First-principles data

With r²SCAN, we obtain for S_C–H complex near the SiO₂/4H-SiC(112̄0) interface (2.2 Å on the 4H-SiC side of interface 1) (remark: one site in one model; this method missed its lab check) a C–H separation at charge state +1 of 1.082 Å, a harmonic C-H stretch wavenumber, charge state +1 of 3131 1/cm, an anharmonic C–H stretching frequency, charge state +1 of 3008 1/cm, a harmonic C-D bond-stretching wavenumber, charge state q = +1 of 2299 1/cm and an anharmonic C–D stretching-mode wavenumber (q = +1) of 2232 1/cm.